Simulation summary

C3CrMo3 (No. 29) by r²SCAN → total magnetic moment per atom 0.00 μ_B/atom
InTiIrO5 (Pmc21) by r2SCAN+U → total magnetic moment per atom 0.00 μ_B/atom
Cu2P2Pt (No. 36) by r2SCAN+rVV10 → total magnetic moment per atom 0.00 μ_B/atom
B8Be2N2Sc2Ti3 (No. 164) by PBEsol → total magnetic moment per atom 0.00 μ_B/atom